Simulation summary

1. Pd₅HgSe (#123), (001) slab: r²SCAN ΔE_H* (r2SCAN) -0.80 eV, r²SCAN adsorption energy of CO -1.928 eV, r2SCAN adsorption energy of H relative to that of CO 1.13 eV